rhodium (111) surface, bare before adsorption, with 12.1 × 10¹⁴ S atoms/cm² adsorbed, 0.75 nm² cell
functional: r2SCAN+rVV10
remark: a rebuilt layer, which a real surface needn't reach; r2SCAN+rVV10's magnetism here may be an artefact
number of broken back bonds in the cell: 9

NiSi(010) (Pnma, b < a and b < c) with 28.3 F atoms per nm² adsorbed on the clean surface, 1.13 nm² cell
functional: r2SCAN+rVV10
remark: a rebuilt layer, which a real surface needn't reach; the starting surface has a lower form
number of broken back bonds in the cell: 33